GaAl2P2Sb in I-4m2 was studied in hybrid DFT (HSE06) (remark: doubtful: it includes the strain energy of another functional's geometry), where its energy of formation equals -0.44 eV per atom.